At the r2SCAN+U level, Ag3UI2Br6 in C2/m shows an electron mass (along b) of 3.8 m_e and an electron mass (at 2° from c) of 26 m_e.
According to r2SCAN, WNi$_2$Rh in I$\bar{4}$m2 has a reflectance (450 nm) of 63 %, a reflectance (550 nm) of 59 %, a reflectance (633 nm) of 60 % and a reflectance (650 nm) of 60 %.
At the r2SCAN level, BaSrIn in Pnma shows a unscreened plasma energy of free electrons of 1.66 eV, a least unscreened plasma energy over polarisations of 1.41 eV, a lowest plasmon of 9.20 eV, a plasmonic quality −ε1/ε2 at 633 nm of 0.42, a sunlight absorbed by an opaque piece of 48 % and a daylight through a 10 nm film of 41 %.
According to r2SCAN, SrZnIn$_6$ in P4/mmm has a formation energy of -0.25 eV/atom.
At the r2SCAN level, VCo$_2$Pt$_6$ in Fmmm shows a mean Bader basin volume (V) of 8.7 Å³, a mean Bader basin volume (Co) of 9.9 Å³ and a mean Bader basin volume (Pt) of 16.5 Å³.
According to r2SCAN, Ta$_{13}$Mo$_3$ in Amm2 has a plasma frequency of 6.80 eV, a rms Fermi velocity of 5.37 ×10⁵ m/s, a resistivity times mean free path of 6.09 ×10⁻¹⁶ Ω m², a lowest plasma frequency of 6.68 eV, a highest plasma frequency of 6.93 eV and a resistivity times mean free path along best axis of 5.83 ×10⁻¹⁶ Ω m².
At the r2SCAN+rVV10 level, RhBr$_2$Cl in Fddd shows a nearest neighbours (Rh–Cl) of 2.36 Å and a nearest neighbours (Rh–Br) of 2.47 Å.
At the r2SCAN+U level, ZnFeF$_4$ in Cmmm shows a mean electron effective mass of 0.49 m_e.
At the r2SCAN shifted to the HSE06 gap level, K$_2$H$_2$S in I4/mmm shows a refractive index at long wavelengths of 1.77, an electronic permittivity of 3.12, a refractive index at 589 nm of 1.82, a birefringence at long wavelengths of 0.108, a birefringence at 589 nm of 0.132 and a Abbe number of 20.
At the r2SCAN level, Nb$_4$RuPt$_3$ in Pmmm shows a colour CIELAB (L*) of 82, a colour CIELAB (a*) of -2, a colour CIELAB (b*) of 0.00 and a colour CIELAB (C*) of 2.
At the r2SCAN level, La$_2$Pd$_4$ZnSb$_3$ in P$\bar{4}$m2 shows a permittivity at 633 nm (ε1) of 1.5 and a permittivity at 633 nm (ε2) of 14.
According to r2SCAN+rVV10, Np-237 Moessbauer spectrometry of LiYNpS$_4$ in Imma has an isomer shift against NpAl2 (Np) of -4 mm/s.